Computed values

Ta at the grain boundary of a Σ3 (110) twist bicrystal of bcc Mo (solute coverage 1.19 atoms/nm²) was studied in RPBE (remark: the same calculation in r2SCAN missed its lab check; the solute's site lies off the boundary plane), where its segregation energy at the most favorable segregation site, referenced to the lowest-energy bulk Mo site (negative means segregation is favorable) equals 0.06 eV.